Compound	Space group	Functional	Computed band gap [eV]
C12H12B2N4	P21/c	r²SCAN+rVV10	3.31
Ca5Bi3	P63/mcm	HSE06	0.00
Li2Mn2N3	C2/m	r2SCAN	0.00
RhCo2Y6	C2/m	r2SCAN	0.00
VCs2I5Cl	Cm	HSE06	0.18
MgSr4	I4/mmm	r2SCAN	0.00
Mg4RhPd2Au	R-3m	r2SCAN	0.00
V3NbO10	P-4m2	HSE06	2.61
SrZnSe2O6	P21/c	HSE06	5.92
Cu2Rh2Ni7	P-1	HSE06	0.00
C24H24B2O6	P-1	HSE06	3.92
Ru2CaSr3O9	P21/c	HSE06	2.61